First-principles data

- CO adsorbed on β-Si3N4(0001) with 6.0 Cl and 6.0 NH per nm², coverage 0.67 per nm², intact: r2SCAN+rVV10 nearest nonbonded approach of adsorbate C to surface Cl 3.44 Å, largest change in carbon-oxygen bond length on adsorption 0.000 Å